Simulation summary

Crystal & Space group & Case & Theory & Work function [eV] \\
\hline
BaPt & Cmcm, orthorhombic & (0 1 0) surface plane & GGA-PBE & 2.07 \\